Within PBEsol, rhombohedral MoHfCSi (space group #160) (keeping the TiMoCSi lattice) is found to have a density of states within about 0.2 eV of the Fermi energy of 0.609 states/eV per atom and an average Fermi velocity of 3.870 10⁵ m/s. AlB2-type Al2Th ([0001] axis strained uniaxially by +2.4%) was studied in r2SCAN+rVV10, where its density of states within about 0.2 eV of the Fermi energy equals 0.194 states/eV per atom. MoPAs (space group Cmc21) (+3.6% uniaxial strain along [100], other dimensions held) was studied in PBE, where its density of states within about 0.2 eV of the Fermi energy equals 0.217 states/eV per atom, its ΔE vs. the undeformed cell equals 16.10 meV/atom and its stress along the uniaxial loading direction (positive for tension) equals 8.774 GPa. Within PW91, rhombohedral TaTi (space group #166) is found to have a density of states within about 0.2 eV of the Fermi energy of 1.557 states/eV per atom and an average Fermi velocity of 4.031 10⁵ m/s.